CoNb in Pm-3m, cubic | r²SCAN | r2SCAN full-QHA average linear CTE at 300 K 6.3 ×10⁻⁶ K⁻¹ | proportion of the positive part of the thermal expansion coefficient α at 300 K cancelled by phonons with Grüneisen parameter γ < 0, from the r2SCAN functional 0.00 % | estimated high-temperature thermal pressure coefficient (r2SCAN) 3.74 MPa/K
delafossite AlAuO2 in R-3m, rhombohedral | r²SCAN | r2SCAN full-QHA average linear CTE at 300 K 7.4 ×10⁻⁶ K⁻¹ | proportion of the positive part of the thermal expansion coefficient α at 300 K cancelled by phonons with Grüneisen parameter γ < 0, from the r2SCAN functional 0.00 % | lattice heat conductivity over linear thermal expansivity (λ_lat/α) at 300 K with the r2SCAN functional 5.41 MW/m